compound & space group & system & theory & calculated band gap E$_g$ [eV] & measured \\
\hline
Cd$_4$BiTeSBr & I$\bar{4}$m2 & - & r2SCAN+SOC & 0.00 & - \\
Al$_2$S$_3$ & C2/m & - & TM & 1.71 & Al2S3 (P61): band gap = 4.1 eV \\
LiBeAs & P6$_3$/mmc & - & r2SCAN & 0.00 & - \\
ordered Mg$_{0.5}$Hg$_{0.5}$Se$_{0.75}$Te$_{0.25}$ & P3m1 & +2% isotropic strain within the (0001) plane & LDA & 0.00 & - \\
AlGaSe$_3$ & Cc & - & rMS-RPBEl & 2.22 & - \\
Rb$_3$AgTe & P6$_3$/m & - & HSE12s & 0.00 & - \\
SrRh$_2$Sn$_2$ & I4/mmm & in the unit cell of SrAg$_2$Sn$_2$ & r2SCAN+SOC & 0.00 & - \\
Cs$_2$SeN$_2$ & R$\bar{3}$m & - & AM05 & 1.00 & - \\